Simulation summary

DD-RSH-CAM run on rhombohedral Bi3SbTe6 in R-3m, B_i, an ordered alloy finished: d_NN(B–Te) at q = +3 = 2.28 Å, d_NN(B–Te) at q = +1 = 2.31 Å